Calculated properties

Within PBE, Fe3SSe2 (space group P-6m2) (-0.8% uniaxial strain along [1-100]) is found to have a magnetization M of 1.11 μ_B/atom.
CoNiSn (space group P3m1) was studied in LDA, where its magnetization M equals 0.02 μ_B/atom.
AuCrO2 (space group R-3m) (same cell size and shape as AgCrO2) was studied in PBE0, where its magnetization M equals 0.75 μ_B/atom.
Fe5Ni (space group Cmmm) (+1.5% biaxial strain in the (001) plane, other dimensions held) was studied in PBE, where its magnetization M equals 2.31 μ_B/atom.
VCl (space group Fm-3m) was studied in HSEsol (remark: not the ground state), where its magnetization M equals 1.97 μ_B/atom.
ordered Cr2S1.5Se1.5 (space group R3) (-0.8% [0001] uniaxial strain) was studied in PBEsol, where its magnetization M equals 0.00 μ_B/atom.
CrN (space group I4/mmm) was studied in LDA, where its magnetization M equals 0.00 μ_B/atom.
Within AM05, ThFe2 (space group Fd-3m) (same cell size and shape as ThOs2) is found to have a magnetization M of 1.13 μ_B/atom.